CrMnSTe (P3m1) | PBE (remark: doubtful: it includes the strain energy of another functional's geometry) | formation energy per atom: -0.28 eV atom⁻¹
ZrTiSiGe (Pm) | MACE-MPA-0 (machine-learned potential) | formation energy per atom: -0.74 eV atom⁻¹
eta carbide (Fe₂C), ferromagnetic | PBEsol | formation energy per atom: -0.02 eV atom⁻¹; vs measured: Fe2C (phase not stated): formation enthalpy 20.6 kJ/mol, or 0.0712 eV/atom (298 K)
NbWS₄ (P-6m2) | PBE (remark: doubtful: it includes the strain energy of another functional's geometry) | formation energy per atom: -0.94 eV atom⁻¹
GaAl₃Se₆ (R-3) | SevenNet-l3i5 (machine-learned potential) | formation energy per atom: -0.68 eV atom⁻¹
In₃Na₅O₄ (C2/m) | SevenNet-0 (machine-learned potential) | formation energy per atom: -1.01 eV atom⁻¹
Zr₂SiGe (Pmmm) | PBEsol | formation energy per atom: -0.66 eV atom⁻¹
SrAg4PBi (R3m) | SevenNet-0 (machine-learned potential) | formation energy per atom: -0.23 eV atom⁻¹
Ga₂BiI (P3m1) | rVV10 | formation energy per atom: -0.16 eV atom⁻¹
Pb2ScNbO6 (Amm2) | PBE (remark: doubtful: it includes the strain energy of another functional's geometry) | formation energy per atom: -2.28 eV atom⁻¹
TiMo₂Si₆ (C222) | PBEsol | formation energy per atom: -0.62 eV atom⁻¹
InSc₂N₃ (P-3m1) | LDA | formation energy per atom: -1.58 eV atom⁻¹